Crystal & Case & Functional & Remark & Result \\
\hline
gas-phase reaction SiH3(NSi2H6) + H2O → SiH3(OH) + disilazane & NSi2H6: disilylamido & CCSD(T)//PBE0-D3(BJ) & not checked against measurements; the barrier from the reactants' complex may be much higher & enthalpy of activation at 298 K (one step, relative to separated reactants) 114.1 kJ mol⁻¹ \\
gas-phase reaction Ru(cymene) + Si(NH2)4 → RuH(NHSi(NH2)3)(cymene) & second reactant: a molecular model of an amino group; surface modeled: silicon nitride; cymene: p-cymene & PW6B95-D3(BJ)//ωB97X-D3(BJ) (ωB97X-V for some structures) & not checked against measurements; another of the model's groups binds in the highest saddle, which may lie too low & activation enthalpy at 298 K relative to the separated reactants on the triplet surface -0.2 kJ mol⁻¹ \\
gas-phase reaction Si(NMe2)3(NiPr2) → Si(NHiPr)(NMe2)3 + propene & - & ωB97M-V//PBE0-D3(BJ) & not checked against measurements & one-step activation enthalpy at 298 K 289.9 kJ mol⁻¹; Gibbs free energy of activation at 298 K and 1 bar (one step) 292 kJ mol⁻¹; Gibbs free energy of activation at 500 K and 1 bar (one step) 293 kJ mol⁻¹; Gibbs free energy of activation at 700 K and 1 bar (one step) 294 kJ mol⁻¹ \\
gas-phase abstraction Ir(MeCp)(cod) + OH → Ir(cyclo[C(CH2)CHCHCHCH])(cod) + H2O & cod: 1,5-cyclooctadiene & PW6B95-D3(BJ)//ωB97X-D3(BJ) & the same calculation in ωB97M-V missed its lab check on activation energies & activation enthalpy at 298 K relative to the separated reactants on the doublet surface -27.1 kJ mol⁻¹ \\
the gas-phase reaction SiH3(NHiPr) → SiH3(NH2) + propene & - & PBE0-D3(BJ) & not checked against measurements & one-step activation enthalpy at 298 K 289.8 kJ mol⁻¹; entropy change from reactants to transition state at 298 K and 1 bar, one step -2 J/(mol K) \\
the gas-phase reaction SiI3OC(CH3)(CHC(CH3)(O)) → CH3CCC(CH3)O + SiI3OH & - & ωB97M-V//PBE0-D3(BJ) & this method missed its lab check on main-group barriers & ΔH‡(298 K), single step 309.9 kJ mol⁻¹ \\
the gas-phase abstraction WO2Cl2 + CH3 → WO2Cl + CH3Cl & - & CCSD(T)//ωB97X-D3(BJ) & the same calculation in ωB97M-V missed its lab check on activation energies; the saddle lies below the separated products; strong spin-orbit coupling is left out; its basis overbinds saddles with such heavy atoms, so the barrier is probably too low & activation enthalpy at 298 K relative to the separated reactants on the doublet surface 68.6 kJ mol⁻¹ \\
gas-phase ligand exchange between WOCl$_4$ and Si$_2$H$_6$ to form WH(O)Cl$_3$ and SiH$_3$SiH$_2$Cl & - & PW6B95-D3(BJ)//ωB97X-D3(BJ) & not checked against measurements; part of the path wasn't followed, so the barrier may be higher & Δ‡H at 298 K (singlet PES, referenced to separated reactants) 67.0 kJ mol⁻¹ \\
gas-phase reaction Si(CH3)3(OC(CF3)(CHC(CF3)(O))) → Si(CH2)(CH3)(OC(CF3)(CHC(CF3)(O))) + CH4 & - & optB88-vdW//PBE0-D3(BJ) & the same calculation in ωB97M-V missed its lab check on main-group barriers & ΔH‡(298 K), single step 315.1 kJ mol⁻¹ \\
IrF$_6$ + SiH$_3$N(CH$_3$)$_2$ → Ir(N(CH$_3$)$_2$)F$_5$ + SiH$_3$F (ligand exchange, gas phase) & - & PBE0-D3(BJ)//ωB97X-D3(BJ) & not checked against measurements; strong spin-orbit coupling is left out & activation enthalpy ΔH‡ at 298 K (quartet pathway, relative to isolated reactants) -29.5 kJ mol⁻¹ \\
gas-phase reaction Al(iPr-amd)(C2H5)2 → AlH(iPr-amd)(C2H5) + C2H4 & iPr-amd: N,N'-diisopropylacetamidinate & ωB97M-V//PBE0-D3(BJ) & this method missed its lab check on main-group barriers & ΔH‡(298 K), single step 212.4 kJ mol⁻¹ \\
the gas-phase reaction B(NEt2)3 + HF → BF(NEt2)2 + HNEt2 & - & ωB97M-V//PBE0-D3(BJ) & not checked against measurements; the barrier from the reactants' complex may be much higher & enthalpy of activation at 298 K (one step, relative to separated reactants) 35.6 kJ mol⁻¹; one-step free-energy barrier at T = 298 K and p = 1 bar, measured from the isolated reactants 78 kJ mol⁻¹; one-step free-energy barrier at T = 500 K and p = 1 bar, measured from the isolated reactants 106 kJ mol⁻¹; one-step free-energy barrier at T = 700 K and p = 1 bar, measured from the isolated reactants 134 kJ mol⁻¹ \\
the gas-phase oxygen transfer MoO2Cl2 + CO → MoOCl2 + CO2 & - & CCSD(T)//ωB97X-D3(BJ) & the same calculation in ωB97M-V missed its lab check on activation energies; its basis overbinds saddles with such heavy atoms, so the barrier is probably too low & Δ‡H at 298 K (singlet PES, referenced to separated reactants) 136.8 kJ mol⁻¹ \\
gas-phase reaction Ga(nPr)Cl2 → GaHCl2 + propene & - & PBE0-D3(BJ) & the same calculation in ωB97M-V missed its lab check & one-step activation enthalpy at 298 K 173.5 kJ mol⁻¹; entropy change from reactants to transition state at 298 K and 1 bar, one step -16 J/(mol K) \\
silyl-transfer reaction TiF$_4$ + SiH$_4$ → Ti(SiH$_3$)F$_3$ + HF in the gas phase & - & PBE0-D3(BJ)//ωB97X-D3(BJ) & not checked against measurements & Δ‡H at 298 K (singlet PES, referenced to separated reactants) 190.7 kJ mol⁻¹ \\
the gas-phase reaction SiMe3(NHiPr) → SiHMe3 + HN=CMe2 & - & ωB97M-V//PBE0-D3(BJ) & not checked against measurements & one-step activation enthalpy at 298 K 313.7 kJ mol⁻¹; Gibbs free energy of activation at 298 K and 1 bar (one step) 319 kJ mol⁻¹; Gibbs free energy of activation at 500 K and 1 bar (one step) 322 kJ mol⁻¹; Gibbs free energy of activation at 700 K and 1 bar (one step) 324 kJ mol⁻¹ \\